DFT results

According to r2SCAN+rVV10, the (101) facet of Bi$_2$OS$_2$ (space group P4/nmm, tetragonal) (BiS termination above O, from the bulk band edges) has an electron affinity of 4.10 eV.
According to HSE06, the (101) facet of chalcopyrite magnesium germanium arsenide (half a plane of As termination above Mg, from the bulk band edges) has an electron affinity of 3.29 eV.
At the r2SCAN+rVV10 level, the (001) facet of Sn$_2$GeF$_8$ (space group C2/m, monoclinic) (Sn termination above F, from the bulk band edges) shows an electron affinity of 2.51 eV.
At the r²SCAN level, the (11$\bar{2}$0) facet of Nd$_3$CuGeS$_7$ (space group P6$_3$, hexagonal) (half a plane of Cu$_2$Ge$_2$S$_2$ termination above 2 S, from the bulk band edges) (remark: 4f levels left out) shows an electron affinity of 3.78 eV.